At the transition-state theory on r2SCAN+rVV10 level, the reaction iPrOH → C3H7O* + H* (by C-H scission, with the H going to the surface's N; iPrOH = isopropanol) on clean TiN(100) surface (in-plane cell area 1.16 nm², pressure of the gas 10 Pa) (remark: this method missed its lab check on sticking probabilities; its electronic state is in doubt; with estimated vibrations) shows a log10 A (s⁻¹), reaction from the adsorbed state, 250 °C of 12.8 and a decadic logarithm of the rate coefficient in s⁻¹ for reaction out of the adsorbed state at 250 °C of 2.2.